Crystal; Symmetry; Case; Theory; Result
orthorhombic ordered PtGe₀.₅Si₀.₅; Pmma; -; PBEsol; density of states within about 0.4 eV of the Fermi level 0.184 states/eV per atom
orthorhombic PtNi₃Si₄; Amm2; neutral O interstitial, periodic cell with 32 atoms; PBEsol; density of states within about 0.4 eV of the Fermi level 0.280 states/eV per atom
orthorhombic KTiO₃; Pmm2; neutral H interstitial, periodic cell with 30 atoms; PBEsol; density of states within about 0.4 eV of the Fermi level 0.405 states/eV per atom
monoclinic HfMn₃Fe₃SiGe₅; P2; -; PBEsol; "density of states within about 0.4 eV of the Fermi level 0.686 states/eV per atom; spin polarisation near the Fermi level -24.91 %; largest spin moment on one atom 1.783 μB; energy of mixing from HfMn3Fe3Ge6 and HfMn3Fe3Si6 in the P2 structure 18.58 meV/atom"